Computed values

[HISS+SOC] Na₂HOBr(0 1 0) surface [P2₁/m], 3.7 Å film (remark: doubtful: it includes the strain energy of another functional's geometry): surface energy = 0.25 J/m2
[DFT-LDA] Rh₉TaPu₂(0001) surface [P3̄m1], 13.6 Å film: surface energy = 2.18 J/m2
[LDA (VWN)] V2Pt [Fmmm], (001) surface, 17.6 Å film (remark: doubtful: it includes the strain energy of another functional's geometry): surface energy = 3.61 J/m2
[DFT (PBEsol)] AuLiP₂(0 1 0) surface [C2/m], 11.3 Å film: surface energy = 0.86 J/m2